Simulation summary

## Bi8Ti16O43 (space group P1)
HSE06 results
calculated electronic band gap: 2.22 eV

## Al2TeO6 (space group P321)
HSE06 results
calculated electronic band gap: 5.07 eV

## Y8Rh3Pd21 (space group P4mm)
r2SCAN results
calculated electronic band gap: 0.00 eV

## Zn3TiGe2O9 (space group P-3)
DD-r²SCANH with spin-orbit coupling results
calculated electronic band gap: 5.23 eV

## ordered Cs0.5K0.5Si (space group P23)
DD-r²SCANH with spin-orbit coupling results
calculated electronic band gap: 2.18 eV

## LaLuO3 (space group R-3)
HSE06 results
calculated electronic band gap: 4.41 eV
experimental value: LaLuO3 (perovskite, Pnma): optical gap 5.6 eV

## Sm3Si6N11 (space group P4bm)
HSE06 results
remark: 4f levels left out
calculated electronic band gap: 4.19 eV

## Ta2AuN (space group P-3m1)
r2SCAN results
calculated electronic band gap: 0.00 eV